When the (110) surface of La2AgP2O [C2/m] (4.0 Å film) is calculated with r2SCAN+D3(BJ), the surface energy is 1.01 J/m².
When an orthorhombic B1 Cu1 Sc1(100) slab [Cmcm] (5.1 Å thin film) is calculated with r2SCAN+D3(BJ)-ATM, the surface energy is 2.57 J/m².
When the (001) surface of PtCu6 [I4/mmm] (11.4 Å film) is calculated with HISS (remark: doubtful: it includes the strain energy of another functional's geometry), the surface energy is 1.44 J/m².
When the (010) surface of In3Se2S2 [C2/m] (7.7 Å film) is calculated with PBEsol, the surface energy is 0.35 J/m².
When a tetragonal As1 Ca1 N1 Ni1(100) slab [P4/nmm] (7.3 Å thin film) is calculated with r2SCAN+rVV10, the surface energy is 1.40 J/m².
When a tetragonal C1 Sn1 Ti3(100) slab [P4/mbm] (5.9 Å thin film) is calculated with LDA (remark: doubtful: it includes the strain energy of another functional's geometry), the surface energy is 2.41 J/m².
When a tetragonal Mg1 N4 Zr3(100) slab [I4/mmm] (11.3 Å thin film) is calculated with HISS (remark: doubtful: it includes the strain energy of another functional's geometry), the surface energy is 1.59 J/m².
We ran HSE06 on the (11-20) surface of InAlSbAs [P3m1] (13.0 Å film) and found that its surface energy is 0.50 J/m².
When the (010) surface of NiWO4 [P21/c] (4.7 Å film) is calculated with r²SCAN, the surface energy is 0.68 J/m².
When a tetragonal Al1 Cu2 Zr5(100) slab [I4/mmm] (8.6 Å thin film) is calculated with r²SCAN, the surface energy is 1.69 J/m².
We ran vdW-DF-cx on a rhombohedral Co1 Ge2 Sr1(112̄0) slab [R3̄m] (6.0 Å thin film) (remark: doubtful: it includes the strain energy of another functional's geometry) and found that its surface energy is 1.20 J/m².
We ran HSE06 on a hexagonal As1 Ge2 Pd6(101̄0) slab [P6̄2m] (5.9 Å thin film) (remark: doubtful: it includes the strain energy of another functional's geometry) and found that its surface energy is 1.38 J/m².